Calculated properties

At the mBJ level, Ge3SiO8 (P2) (+4.5% strain applied along the [100] axis) shows a calculated min. direct gap of 3.596 eV.
At the SevenNet-0 (machine-learned potential) level, Fe6GeSi (P4/mmm) ((001) biaxial strain, ε_∥ = +2%, ε_⊥ = 0) shows an energy difference ΔE with respect to the unstrained lattice of 9.495 meV/atom and a ⟨σ_∥⟩ (tension positive) of 6.247 GPa.
At the GGA-PBEsol level, Hf2Zr3O10 (R-3m) (at 10 GPa) shows a calculated min. direct gap of 3.759 eV.
At the r²SCAN level, MnB2 (P6/mmm) (keeping the TiB2 lattice) shows a near-Fermi-level density of states (DOS, window half-width ≈ 0.2 eV) of 0.394 states/eV per atom, a mean carrier speed at the Fermi energy of 3.425 10⁵ m/s, a spin polarization near E_F of 62.98 % and a max. atomic spin moment m_s of 3.249 μB. In experiments on unstrained MnB2 (P6/mmm), the ordered moment is 2.6 μB (for Mn, 77 K).